Task: estimate the r²SCAN+rVV10 result for the reaction Si-OH + HF → Si-F + H2O of one molecule with one Si-OH bond in amorphous SiO2 with one OH group to six Si (modelled as Si36O75H6) (at one 1.62 Å bond picked for a low transition state, with the attacked Si bonded to 4 O, and the leaving O to 1 H and 1 Si at an angle of 122° to the bond, with the molecule beside it, before it reacts) (remark: the glass is a bond-switching model).
Answer: distance from the attacked Si to the leaving O 1.62 Å, distance from the attacked Si to the molecule's F 3.34 Å, distance from the molecule's F to the transferred H 0.96 Å and distance from the leaving O to the transferred H 2.92 Å

Task: estimate the ωB97M-V//ωB97X-D3(BJ) result for gaseous AlMe3(CO) (name: carbonyltrimethylaluminium) (remark: not checked against measurements).
Answer: vertical ionization energy 9.50 eV, adiabatic ionization energy 8.59 eV, adiabatic electron affinity 0.51 eV and anion vertical detachment energy 1.54 eV

Q: What does DD-PBE0 on HSE06 geometries give for Ge on N's site in beta-Si3N4 in P63/m (charge -2, spin 1/2, on the N site with 3 Si at a mean 1.74 Å, about Cs symmetry, nucleus: N with 3 Si at 1.74 to 1.75 Å, 2.67 Å from the atom with the most spin) (remark: this charge is never the stable one)?
A: The isotropic ¹⁴N hyperfine coupling a is 2.80 MHz, the axial ¹⁴N hyperfine coupling b (A∥ = a + 2b) is 1.00 MHz, the quadrupole coupling eQVzz/h of ¹⁴N is -2.12 MHz and the net spin on the atom (in its Voronoi cell) is 0.033 electrons.

Task: estimate the r²SCAN + Boltzmann transport result for CuS2 in Pnnm (remark: this method missed its lab check).
Answer: phonon-limited resistivity at 295 K (along a) 17.1 μΩ cm, phonon-limited resistivity at 295 K (along b) 25.8 μΩ cm, phonon-limited resistivity at 295 K (along c) 24.4 μΩ cm and phonon-limited resistivity at 295 K (averaged over directions) 21.7 μΩ cm

Task: estimate the transition-state theory with Eckart tunneling on r²SCAN-D4//ωB97X-D3(BJ) result for the gas-phase silylation NiCp2 + SiH4 → Ni(SiH3)Cp + CpH (remark: not checked against measurements).
Answer: log10 of the rate constant in cm³ molecule⁻¹ s⁻¹ (100 °C, high-pressure limit) -32.0, log10 of the rate constant in cm³ molecule⁻¹ s⁻¹ (200 °C, high-pressure limit) -27.8, log10 of the rate constant in cm³ molecule⁻¹ s⁻¹ (300 °C, high-pressure limit) -25.0 and log10 of the rate constant in cm³ molecule⁻¹ s⁻¹ (400 °C, high-pressure limit) -23.0

Q: What does harmonic transition-state theory on RPBE//rev-vdW-DF2 give for the reaction CH2CCHCH* + O* → CH2CCHC* + OH* on Rh(111)?
A: The log10 of the forward rate constant in s⁻¹ (200 °C, per site at unit coverages) is -0.1, the log10 of the forward rate constant in s⁻¹ (300 °C, per site at unit coverages) is 2.2, the log10 of the forward rate constant in s⁻¹ (400 °C, per site at unit coverages) is 3.9 and the log10 of the backward rate constant in s⁻¹ (300 °C, per site at unit coverages) is 4.7.

Q: What does r2SCAN give for oxygen vacancy (V_O) close to the interface between amorphous Al$_2$O$_3$ and amorphous InGaZnO$_4$ (1.6 Å into the amorphous InGaZnO4 from interface 2, total charge +2, reaction: H in the O vacancy + H on a nearby anion → the vacancy + H2) (remark: one path at one site in one model; an end point may not be fully relaxed; the reactants have a lower arrangement; the products have a lower arrangement; only H's modes are counted, with one too many at the saddle; not checked against measurements)?
A: The zero-point correction to the forward barrier (with hydrogen) is -0.128 eV, the zero-point correction to the forward barrier (with deuterium) is -0.091 eV, the zero-point correction to the reverse barrier (with hydrogen) is -0.040 eV, the zero-point correction to the reverse barrier (with deuterium) is -0.028 eV, the zero-point correction to the reaction energy (with hydrogen) is -0.088 eV and the zero-point correction to the reaction energy (with deuterium) is -0.062 eV.

Q: What does LDA give for antipolar orthorhombic (Pbca) HfO2 with Gd on 6.25% of the cation sites, Sc on 6.25% of the cation sites and compensating vacancies on 3.12% of the O sites (stress-free, one quasi-random Hf28Gd2Sc2O62 cell) (remark: not checked against measurements)?
A: The energy relative to the polar Pca21 phase is -3.8 meV per formula unit.

Task: estimate the LDA result for polar orthorhombic (Pca21) HfO$_2$ with La on 3.12% of the cation sites and Nb on 3.12% of the cation sites (stress-free, one quasi-random Hf30LaNbO64 cell, uniform polarization reversal with oxygen crossing the cation planes, through Pbcm) (remark: the same calculation in r2SCAN+rVV10 missed its lab check; real films switch at far lower fields).
Answer: intrinsic coercive field from the path's steepest slope (forward) 18.7 MV/cm and intrinsic coercive field from the path's steepest slope (backward) 20.2 MV/cm

Q: What does r2SCAN give for Sn on Mg's site in MgO in Fm-3m (in its lowest form at each charge) (remark: not checked against measurements)?
A: The relaxation volume (charge 0) is 17.4 Å³, the slope of the formation energy with tensile biaxial strain in the (001) plane (charge 0) is -251 meV/% and the slope of the formation energy with tensile strain under uniaxial stress along [110] (charge 0) is -119 meV/%.

Q: What does ωB97X-D3(BJ) give for gaseous NEt⁺ (doublet, rearranged, cation of: ethylnitrene)?
A: The shortest C-H distance is 1.091 Å, the C-C distance is 2.590 Å and the shortest C-N distance is 1.232 Å.

Task: estimate the HSE06 result for interstitial Zr in monoclinic ZrO2 in P21/c (charge +3, spin 1/2, about C1 symmetry, nucleus: Zr with 7 O at 2.03 to 2.38 Å and 1 Zr at 2.57 Å, part of the defect and with the most spin) (remark: not checked against measurements).
Answer: quadrupole coupling eQVzz/h of ⁹¹Zr -72.2 MHz and field-gradient asymmetry η 0.19

Q: What does HSE06 on r²SCAN geometries give for an O atom (bonded to 2 Ga and 1 Zn; 2.80 Å from the defect) at an O vacancy (charge +2; the missing O was bonded to 3 Ga; nearest metals Ga at 2.3 Å, Ga at 2.6 Å, Ga at 2.8 Å, Ga at 2.8 Å and Zn at 2.9 Å) in amorphous phase of In-Ga-Zn-O with 1:3:2 cation stoichiometry (remark: such values missed their lab check; a learned potential made the glass)?
A: The quadrupole coupling C_Q of ¹⁷O is 5.71 MHz.

Task: estimate the PBE0-D3(BJ)//ωB97X-D3(BJ) result for Cu⁻ formation from gaseous Cu(C$_2$H$_4$) by electron attachment with loss of neutral C$_2$H$_4$ (remark: not checked against measurements).
Answer: thermochemical threshold energy at 0 K -0.85 eV

Q: What does r²SCAN + Boltzmann transport with a constant mean free path give for CsCl-type CaPd in Pm$\bar{3}$m (r2SCAN structure) (remark: this method missed its lab check; the bands' parts of the mean Hall coefficient nearly cancel, so unequal scattering could change even its sign)?
A: The ordinary weak-field Hall coefficient at 295 K (negative if electron-like) is -1.10 ×10⁻¹⁰ m³/C.

Task: estimate the r2SCAN result for S substituting for Ti at the (113) twin boundary in C54 TiSi2 (substituting on the most open Ti site, one solute atom per 0.72 nm², with a the shortest axis and c the longest) (remark: not checked against measurements; the solute relaxes over 1 Å off that site).
Answer: segregation energy from a substitutional site in bulk TiSi2 (negative if bound) -1.74 eV

Q: What does rev-vdW-DF2//r²SCAN+rVV10 give for a full inhibitor layer of (diethylamino)trimethylsilane (bound by SiMe3(NEt2) + H* → SiC3H9* + C4H11N) on amorphous SiO$_2$ surface bearing 4.1 OH groups per nm² (1.45 nm² cell, 2.8 molecules per nm²) (remark: r2SCAN+rVV10 missed its lab check on layers' densities and losses; one patch of a glass that a learned potential made; the slab has a lower form)?
A: The mean reaction energy per molecule is -0.85 eV and the reaction energy of putting back the most weakly held molecule is -0.59 eV.

Q: What does PBEsol give for molybdenum diffusing interstitially in AlN (path: the lowest for long-range travel within one plane, charge +2) (remark: the supercell may bias an open shell's anisotropy; not checked against measurements)?
A: The lowest principal value of the saddle's elastic dipole less the ground state's orientation average (positive if it expands the crystal) is -7.3 eV, the middle principal value of the saddle's elastic dipole less the ground state's orientation average (positive if it expands the crystal) is 0.6 eV and the highest principal value of the saddle's elastic dipole less the ground state's orientation average (positive if it expands the crystal) is 7.4 eV.

Task: estimate the HSE06 on r²SCAN geometries result for a Zn atom (bonded to 4 O; 3.66 Å from the defect) at an O vacancy (charge 0; the missing O was bonded to 1 In and 4 Zn; nearest metals Zn at 1.7 Å, Zn at 1.7 Å, In at 2.3 Å, Zn at 2.3 Å and Zn at 2.4 Å) in amorphous In-Zn-O with In:Zn = 1:5 (remark: such values missed their lab check; a learned potential made the glass; it may ionize in a larger cell).
Answer: quadrupole coupling C_Q of ⁶⁷Zn -17.9 MHz

Task: estimate the PBEsol result for polar orthorhombic (Pca21) HfO$_2$ with Ga on 12.5% of the cation sites and Ta on 12.5% of the cation sites (stress-free, one quasi-random Hf24Ga4Ta4O64 cell, single domain, axis 1 the long one and 3 along the polarization as counted from fluorite) (remark: not checked against measurements; uncertain, as one strain is very soft).
Answer: piezoelectric constant d31 -10.6 pm/V, piezoelectric constant d32 -1.8 pm/V, piezoelectric constant d15 -8.0 pm/V and piezoelectric constant d24 10.6 pm/V

Q: What does LDA give for anatase TiO$_2$:Al (4 Al replacing Ti, 2 O vacancies, 12-formula-unit cell) (one quasi-random cell, stress-free, space group P1, the ideal anatase cell's axes a ≤ b) (remark: the same calculation in PBEsol on the r2SCAN+rVV10 structure missed its lab check)?
A: The optical permittivity along a is 4.85, the optical permittivity along b is 4.55 and the optical permittivity along c is 4.84.

Task: estimate the r2SCAN result for a Zn atom (neighbours O at 1.88, 1.97 and 2.03 Å; nearest metal Ga at 2.74 Å; 1.54 Å from the defect) at an O vacancy (charge +1; the missing O was bonded to 2 Ga and 1 Zn; nearest metals Zn at 1.5 Å, Ga at 1.8 Å, Ga at 3.0 Å, Ga at 3.1 Å and Ga at 3.3 Å) in amorphous Ga-Zn oxide (Ga:Zn = 1:1) (remark: not checked against measurements; a learned potential made the glass; the isotropic part lacks core polarization; this form is never the stable one in HSE06).
Answer: isotropic ⁶⁷Zn hyperfine coupling 166 MHz, principal ⁶⁷Zn hyperfine value (smallest in size) 157 MHz, principal ⁶⁷Zn hyperfine value (middle in size) 160 MHz and principal ⁶⁷Zn hyperfine value (largest in size) 182 MHz

Q: What does rev-vdW-DF2//r²SCAN+rVV10 give for HfCl4 adsorbed on hydroxylated bixbyite In2O3(111), with 3.4 bridging OH per nm² (coverage 0.56 per nm², intact) (remark: not checked against measurements; at best metastable, as a reacted form is lower in r2SCAN+rVV10; a bond of the surface opens)?
A: The adsorption energy (negative if bound) is -2.41 eV.

Q: What does r²SCAN+rVV10 give for Co(CO)$_3$(NO) on p(2×2)-O/Ru(0001), 0.25 ML O in hcp hollows (coverage 0.99 per nm², intact)?
A: The net Bader charge on the adsorbate is -1.37 e and the work function change on adsorption is 0.08 eV.